| Formula | Space group | Method | Remark | Energy of mixing from LiF and NaF in the Fm-3m structure [meV/atom] |
|---|---|---|---|---|
| F3 Li1 Na2 | Immm | PBE+D3(BJ) | doubtful: the cell and its end members may not have kept one structure | 42.01 |
| F4 Li1 Na3 | Pm-3m | DFT (LDA) | doubtful: the cell and its end members may not have kept one structure | 57.77 |